Simulation summary

crystal	system	method	remark	vertical ionization energy [eV]	adiabatic ionization energy [eV]
gaseous Ga(Me-amd)	name: (N,N'-dimethylacetamidinato)gallium	ωB97M-V//ωB97X-D3(BJ)	not checked against measurements	7.66	7.32